When a neutral O vacancy defect (VO) (next to 1 Bi and 3 Pb) in BiPbO2F in P21/m (30-atom supercell, elemental reference states) is calculated with LDA (remark: doubtful: it includes the strain energy of another functional's geometry), the formation energy E_f is 3.85 eV.
We ran HSE06 on a neutral Mg vacancy defect (VMg) (site 2 of 2) in ordered Mg0.25Zn0.75S0.875Se0.125 in Cm (32-atom supercell, elemental reference states) (remark: doubtful: it includes the strain energy of another functional's geometry) and found that its formation energy E_f is 6.32 eV.
When a neutral Br vacancy defect (VBr) (site 2 of 2) in AuRb4Br3 in Cmmm (32-atom supercell, elemental reference states) is calculated with r²SCAN, the formation energy E_f is 4.37 eV.
When a neutral Sb-on-As antisite (site 2 of 2) in Ga3Al4As2Sb5 in P1 (28-atom cell, from the pure elements) is calculated with r²SCAN, the formation energy E_f is 0.52 eV.
When a neutral N-on-C antisite (NC) in Nb3CN2 in R32 (48-atom supercell, elemental reference states) is calculated with HSE06 (remark: doubtful: it includes the strain energy of another functional's geometry), the formation energy E_f is -1.31 eV.
We ran PBEsol on a neutral Ge-on-P antisite in Ge3P4 in P-43m (28-atom cell, Ge-rich) and found that its formation energy E_f is 0.68 eV.
When a neutral Sb vacancy defect (VSb) (site 3 of 3) in Ga5InP3Sb3 in P1 (24-atom supercell, elemental reference states) is calculated with TPSS (remark: doubtful: it includes the strain energy of another functional's geometry), the formation energy E_f is 2.10 eV.
When a neutral Mg-on-Pt antisite (MgPt) (next to 8 Mg and 6 Pt) in Pt4IrMg5 in P4/mmm (40-atom supercell, elemental reference states) is calculated with optB88-vdW (remark: doubtful: it includes the strain energy of another functional's geometry), the formation energy E_f is 1.85 eV.
When a neutral C vacancy in Zr4GaGeC2 in P-6m2 (32-atom cell, from the pure elements) is calculated with PBEsol, the formation energy E_f is 3.15 eV.
When a neutral native O interstitial (O_i) in AlNaPO4F in C2/c (48-atom supercell, elemental reference states) is calculated with SevenNet-l3i5 (machine-learned potential), the formation energy E_f is 2.35 eV.
We ran SevenNet-l3i5 (machine-learned potential) on a neutral Te vacancy (site 5 of 6) in a sheet of Bi5SbSe3Te6 (30-atom cell, from the pure elements) and found that its formation energy E_f is 1.09 eV.
When a neutral Ni vacancy defect (VNi) in CuNi2Ru in P-6m2 (36-atom supercell, elemental reference states) is calculated with PET-OMat-S (machine-learned potential), the formation energy E_f is 1.55 eV.
When a neutral Na-on-Pd antisite in a sheet of Na2PdCl6 (36-atom cell, from the pure elements) is calculated with HSE06 (remark: doubtful: it includes the strain energy of another functional's geometry), the formation energy E_f is 3.69 eV.
We ran r²SCAN on a neutral Al vacancy defect (VAl) (site 3 of 3) in Al5GaAs6 in P2 (24-atom supercell, elemental reference states) and found that its formation energy E_f is 4.35 eV.
We ran MACE-MPA-0 (machine-learned potential) on a neutral Zr vacancy defect (VZr) (15-fold site) in MnZr10Sb5 in C2 (32-atom supercell, elemental reference states) and found that its formation energy E_f is 1.99 eV.
When a neutral Al-on-Ni antisite (AlNi) in AlNiPtMg in F-43m (32-atom supercell, elemental reference states) is calculated with r²SCAN, the formation energy E_f is 0.68 eV.